DFT results

C2H5* → C2H4* + H* on the Si-terminated tetragonal MoSi2(112) surface by harmonic transition-state theory on rev-vdW-DF2 (remark: this method missed its lab check on barriers) => log10 of the forward rate constant in s⁻¹ at 200 °C -5.0, log10 of the forward rate constant in s⁻¹ at 300 °C -1.9, log10 of the forward rate constant in s⁻¹ at 400 °C 0.3, log10 of the reverse rate coefficient in s⁻¹ per surface site at 300 °C, for unit coverages of the reacting species 0.8
dissociation of adsorbed CH3N(CH2)CH3 into adsorbed CH3N(CH)CH3 and H on Co(0001) by harmonic transition-state theory on r2SCAN+rVV10//rev-vdW-DF2 (remark: the same calculation in rev-vdW-DF2 missed its lab check on barriers) => log10 of the forward rate constant in s⁻¹ at 200 °C 7.1, log10 of the forward rate constant in s⁻¹ at 300 °C 8.1, log10 of the forward rate constant in s⁻¹ at 400 °C 8.9, log10 of the reverse rate coefficient in s⁻¹ per surface site at 300 °C, for unit coverages of the reacting species 7.3
dissociation of adsorbed CH3NHCH2 into adsorbed CH3NHCH and H on Rh(111) by harmonic transition-state theory on r2SCAN+rVV10//rev-vdW-DF2 (remark: the same calculation in rev-vdW-DF2 missed its lab check on barriers; the slab's lower magnetic state isn't used) => log10 of the forward rate constant in s⁻¹ at 200 °C 9.9, log10 of the forward rate constant in s⁻¹ at 300 °C 10.4, log10 of the forward rate constant in s⁻¹ at 400 °C 10.8, log10 of the reverse rate coefficient in s⁻¹ per surface site at 300 °C, for unit coverages of the reacting species 7.5
the reaction Al(CH3)3I* → Al(CH3)3* + I* on Al-terminated Al3Ta(110) by harmonic transition-state theory on optB88-vdW//rev-vdW-DF2 (remark: the same calculation in rev-vdW-DF2 missed its lab check on barriers; only an estimate, as no saddle converged) => log10 of the forward rate constant in s⁻¹ at 200 °C 11.3, log10 of the forward rate constant in s⁻¹ at 300 °C 11.7, log10 of the forward rate constant in s⁻¹ at 400 °C 12.0, log10 of the reverse rate coefficient in s⁻¹ per surface site at 300 °C, for unit coverages of the reacting species 9.6
Al(CH3CH(CH2)CH3)2* + RhCl(CO)2* → Al(CH3CH(CH2)CH3)2Cl* + Rh(CO)2* on the Al/Rh-terminated RhAl(110) surface by harmonic transition-state theory on RPBE//rev-vdW-DF2 => 200 °C forward rate constant per site at unit coverages, log10(k/s⁻¹) 7.7, 300 °C forward rate constant per site at unit coverages, log10(k/s⁻¹) 8.5, 400 °C forward rate constant per site at unit coverages, log10(k/s⁻¹) 9.1
dissociation of adsorbed SiH2Cl into adsorbed SiHCl and an adsorbed H atom on Ni-terminated δ-Ni2Si(100) (axes b < a < c) by harmonic transition-state theory on RPBE//rev-vdW-DF2 => log10 of the forward rate constant in s⁻¹ at 200 °C 10.9, log10 of the forward rate constant in s⁻¹ at 300 °C 11.4, log10 of the forward rate constant in s⁻¹ at 400 °C 11.7, log10 of the reverse rate coefficient in s⁻¹ per surface site at 300 °C, for unit coverages of the reacting species 12.8
the reaction Mo(OH)* → MoO* + H* on Mo(111) by harmonic transition-state theory on RPBE//rev-vdW-DF2 => log10 of the forward rate constant in s⁻¹ at 200 °C 3.7, log10 of the forward rate constant in s⁻¹ at 300 °C 5.3, log10 of the forward rate constant in s⁻¹ at 400 °C 6.5, log10 of the reverse rate coefficient in s⁻¹ per surface site at 300 °C, for unit coverages of the reacting species 0.0
HfHNCl(a) → HfHN(a) + Cl(a) on HfN(100)-Hf/N by harmonic transition-state theory on optB88-vdW//rev-vdW-DF2 (remark: the same calculation in rev-vdW-DF2 missed its lab check on barriers; the program warned about an electronic state) => log10 of the forward rate constant in s⁻¹ at 200 °C 4.2, log10 of the forward rate constant in s⁻¹ at 300 °C 5.7, log10 of the forward rate constant in s⁻¹ at 400 °C 6.8, log10 of the reverse rate coefficient in s⁻¹ per surface site at 300 °C, for unit coverages of the reacting species 9.5
reaction Ti(N(CH3)2)CpN* → TiCpN* + N(CH3)2* on N/Ti-terminated TiN(100) by harmonic transition-state theory on RPBE//rev-vdW-DF2 => log10 of the forward rate constant in s⁻¹ at 200 °C -3.1, log10 of the forward rate constant in s⁻¹ at 300 °C -0.2, log10 of the forward rate constant in s⁻¹ at 400 °C 1.8, log10 of the reverse rate coefficient in s⁻¹ per surface site at 300 °C, for unit coverages of the reacting species 5.3
reaction Ru(CH2CHCHCH2)(PhEt)* → Ru(CH2CHCHCH2)* + PhEt* on Ru(0001) precovered with 7.5 H per nm², 1.59 nm² cell, PhEt: ethylbenzene by harmonic transition-state theory on rev-vdW-DF2 (remark: this method missed its lab check on clean surfaces' barriers; the barrier may be far too high, as the path may not begin at the reactant's lowest pose; may be too fast, as any rise to the separated fragments isn't counted) => log10 of the forward rate constant in s⁻¹ at 200 °C 8.4, log10 of the forward rate constant in s⁻¹ at 300 °C 9.1, log10 of the forward rate constant in s⁻¹ at 400 °C 9.7, log10 of the reactive sticking probability at 300 °C, assuming no blocking by the layer 0.0
NiSi(010) surface step CH3(ad) → CH2(ad) + H(ad) (Ni/Si-terminated, cell edges b < a < c) by harmonic transition-state theory on r2SCAN+rVV10//rev-vdW-DF2 (remark: the same calculation in rev-vdW-DF2 missed its lab check on barriers) => log10 of the forward rate constant in s⁻¹ at 200 °C -2.6, log10 of the forward rate constant in s⁻¹ at 300 °C 0.0, log10 of the forward rate constant in s⁻¹ at 400 °C 1.9, log10 of the reverse rate coefficient in s⁻¹ per surface site at 300 °C, for unit coverages of the reacting species -1.3
elementary step *Ti(N(CH3)2)4 → *Ti(N(CH3)2)3 + *N(CH3)2 over the Al-terminated Al3Ti (110) facet by harmonic transition-state theory on rev-vdW-DF2 (remark: this method missed its lab check on barriers; the barrier may be too low, as DFT didn't follow the whole path) => log10 of the forward rate constant in s⁻¹ at 200 °C 8.9, log10 of the forward rate constant in s⁻¹ at 300 °C 9.7, log10 of the forward rate constant in s⁻¹ at 400 °C 10.2, log10 of the reverse rate coefficient in s⁻¹ per surface site at 300 °C, for unit coverages of the reacting species -2.8, log10 of the reaction probability per gas-surface collision at 300 °C -0.8